[DD-r2SCANH with spin-orbit coupling] LaYScAlO₆ (P4₂): computed band gap = 7.0 eV
[hybrid DFT (HSE06)] hexagonal WC (P-6m2): computed band gap = 0.0 eV; vs lab value: band gap = 0 eV (a metal, no gap)
[evGW0] LaBN2 (R-3c): computed band gap = 3.7 eV
[DFT (r2SCAN)] V₃CrB₂ (Amm2): computed band gap = 0.0 eV
[hybrid DFT (HSE06)] SrLa₅Al₅MoO₁₈ (P4mm): computed band gap = 0.0 eV
[DFT (r2SCAN)] Hf₆Al₂O (Fm3̄m): computed band gap = 0.0 eV
[r2SCAN+rVV10] BeIn₆F₈ (F4̄3m): computed band gap = 1.4 eV
[DFT (r2SCAN)] Mn₄Co₅Al (P4/mmm): computed band gap = 0.0 eV
[DD-RSH-CAM with spin-orbit coupling] CaHfO₃ (calcium hafnate) (R3c): computed band gap = 7.7 eV
[DFT (r2SCAN)] ScZrTaOs₃ (P4mm): computed band gap = 0.0 eV
[hybrid DFT (HSE06)] WO₃ (tungsten trioxide) (P2₁/c): computed band gap = 3.1 eV; vs lab value: WO3 (phase not stated): band gap = 2.8 eV (indirect, approximate)
[an optimally tuned hybrid with spin-orbit coupling] Tl₂Ge₂O₇ (P2₁/c): computed band gap = 2.5 eV